DFT results

ZrF4(-111) in the β phase, reaction Zr(HCOO)3* + F* + HCOOH(g) → Zr(HCOO)4* + HF(g) at a top Zr atom (originally bonded to 6 F), A = 1.80 nm² per surface cell by rev-vdW-DF2//r²SCAN+rVV10 (remark: not checked against measurements; a state may be metastable) => ligand-uptake reaction energy 0.20 eV
MnCl2 (10-14), reaction Mn(NMe3)* + NMe3(g) → Mn(NMe3)2* at a top Mn atom (originally bonded to 5 Cl), A = 1.58 nm² per surface cell by rev-vdW-DF2//r²SCAN+rVV10 (remark: not checked against measurements; a state may be metastable) => ligand-uptake reaction energy -0.37 eV
fluorinated monoclinic ZrO2(-111), with 18.0 F per nm², reaction Zr(tfac)2* + F* + Htfac(g) → Zr(tfac)3* + HF(g) (tfac = trifluoroacetylacetonate) at a top Zr atom (originally bonded to 6 F; already out on the surface, 6.4 Å from its lattice site), in a rebuilt form of the surface, 1.33 nm² cell by r²SCAN+rVV10 (remark: not checked against measurements; crowded by its periodic images; includes a rearrangement of the surface; the surface has many rebuilt forms, and lower ones may exist; the surface is metastable, as it has a lower form) => ligand-uptake reaction energy 0.25 eV
SnF4 (001), reaction Sn(OCH3)* + F* + CH3OH(g) → Sn(OCH3)2* + HF(g) at a top Sn atom (originally bonded to 6 F), A = 1.65 nm² per surface cell by RPBE//r²SCAN+rVV10 (remark: not checked against measurements) => ligand-uptake reaction energy 0.40 eV
amorphous form of AlF3, reaction Al* + CO(g) → Al(CO)* at a top Al atom (originally bonded to 5 F), A = 1.39 nm² per surface cell by HSE06-D3(BJ)//r²SCAN+rVV10 (remark: not checked against measurements; a state may be metastable; one site of one small amorphous model) => ligand-uptake reaction energy -0.11 eV
CuCl2 (001), reaction Cu* + Cl* + CF3COOH(g) → Cu(CF3COO)* + HCl(g) at a top Cu atom (originally bonded to 4 Cl), A = 1.67 nm² per surface cell by RPBE//r²SCAN+rVV10 (remark: not checked against measurements; a lower magnetic state may exist; its electronic state is in doubt) => ligand-uptake reaction energy 1.18 eV
(0001) surface of fluorinated α-Al2O3, 15.3 F atoms/nm², reaction Al* + F* + CH3SH(g) → Al(SCH3)* + HF(g) at a top Al atom (originally bonded to 3 O and 3 F), A = 1.37 nm² per surface cell by r²SCAN+rVV10 (remark: not checked against measurements) => ligand-uptake reaction energy 1.68 eV
unmodified anatase TiO2(101), reaction Ti* + CF3COOH(g) → Ti(CF3COO)* + H* (on O) at a top Ti atom (originally bonded to 5 O), A = 1.55 nm² per surface cell by HSE06-D3(BJ)//r²SCAN+rVV10 (remark: not checked against measurements) => ligand-uptake reaction energy -1.41 eV
GaF3(01-12) at its fivefold site, reaction Ga* + F* + Hacnac(g) → Ga(acnac)* + HF(g) (acnac = 4-iminopent-2-en-2-olate) at a top Ga atom (originally bonded to 5 F), A = 2.01 nm² per surface cell by HSE06-D3(BJ)//r²SCAN+rVV10 (remark: not checked against measurements) => ligand-uptake reaction energy -1.25 eV
a-SiO2 carrying 1.4 free OH nm⁻², reaction Si(Me2amd)* + H(Me2amd)(g) → Si(Me2amd)2* + H* (on O) (Me2amd = N,N'-dimethylacetamidinate) at a top Si atom (originally bonded to 4 O), A = 1.45 nm² per surface cell by RPBE//r²SCAN+rVV10 (remark: not checked against measurements; a state may be metastable; another Si also takes a fifth neighbour, which the equation doesn't show; one patch of a glass that a learned potential made; the site is in a strained three-membered ring; the surface is metastable, as it has a lower form) => ligand-uptake reaction energy 0.00 eV
YF3 (010), reaction Y* + CO(g) → Y(CO)* at a top Y atom (originally bonded to 8 F), A = 1.66 nm² per surface cell by HSE06-D3(BJ)//r²SCAN+rVV10 (remark: not checked against measurements) => ligand-uptake reaction energy -0.41 eV
PbF2(111) in the β phase, reaction Pb(C2H5)* + F* + Zn(C2H5)2(g) → Pb(C2H5)2* + ZnF(C2H5)(g) at a top Pb atom (originally bonded to 7 F), A = 1.35 nm² per surface cell by ωB97M-V//r²SCAN+rVV10 (remark: not checked against measurements; a state may be metastable; includes a rearrangement of the surface; may include a rearrangement of the surface) => ligand-uptake reaction energy 1.17 eV